Simulation summary

1. hcp gold: HSE B_0 147 GPa [lab value: Au (Fm-3m): bulk modulus = 171.7 GPa (298 K, adiabatic, from single-crystal constants)]
2. Zr₃Hf₃CN (#149), superlattice with 2/2 periodicity: r²SCAN V/N 18 Å^3/atom
3. PtTaSe₄ (#164), superlattice with 2/2 periodicity: r2SCAN+D3(BJ) electronic density of states near the Fermi level (within about 0.4 eV) 0.313 states/eV per atom, G_H 25.51 GPa, Young's modulus (Voigt–Reuss–Hill average) 63.62 GPa, c11 141.0 GPa, c12 41.40 GPa, c13 19.40 GPa
4. ordered Ba₀.₅Ca₀.₅O₂ (#65), superlattice with 1/1 periodicity: TPSS theoretical band gap 2.7 eV
5. B2 AlPd: rev-vdW-DF2 V/N 14 Å^3/atom
6. Ta8MnFeP2 (P422), 1 + 1 superlattice: optB86b-vdW (remark: doubtful: it includes the strain energy of another functional's geometry) E_f -0.4 eV per atom
7. Mo4Rh2CoNi (Pmm2), 1 + 1 superlattice: r²SCAN 589 nm reflectivity 62.22 %, real refractive index (589 nm) 4.651, extinction coefficient k at 589 nm 4.160, real refractive index (193 nm) 1.033, extinction coefficient k at 193 nm 2.745
8. CrWB8 (Pmn21), 2 + 2 superlattice: HSE electronic density of states near the Fermi level (within about 0.4 eV) 0.084 states/eV per atom
9. NbS₂H, two-dimensional (2D) nanosheet, bilayer, one layer rotated by 180°, S directly above S: rev-vdW-DF2 electron affinity (EA) 4.5 eV
10. ZnAuPtNi (#123), superlattice with 1/1 periodicity: LDA electronic density of states near the Fermi level (within about 0.4 eV) 0.966 states/eV per atom, largest atomic spin magnetic moment 0.000 μ_B
11. Ru₃WTa₄ (#123): HSE V/N 16 Å^3/atom
12. In₄AgNi (#127), superlattice with 2/2 periodicity: AM05 theoretical band gap 0.0 eV
13. MgSrBa₂Se₂S₂ (#6), superlattice with 1/1 periodicity: MACE-MPA-0 (machine-learned potential) E_f -1.8 eV per atom
14. MgSr₃Se₄ (#123): r²SCAN (remark: doubtful: the result may have an error that comes from the set-up or the analysis) electron effective mass 0.31 m_0
15. Pt₂NiCo (#47), superlattice with 3/3 periodicity: EAM (force field) V/N 13 Å^3/atom
16. CrMoAs4 (P-6m2), 1 + 1 superlattice: AM05 589 nm reflectivity 47.90 %, real refractive index (589 nm) 4.630, extinction coefficient k at 589 nm 1.963, real refractive index (193 nm) 1.367, extinction coefficient k at 193 nm 2.487